cubic SrTiO3 [Pm-3m], -4.5% biaxial strain in the (111) plane, other dimensions held
functional: PET-MAD-S 1.6 (machine-learned potential)
energy difference ΔE with respect to the unstrained lattice: 72.61 meV atom⁻¹
mean biaxial stress (tension positive): -24.25 GPa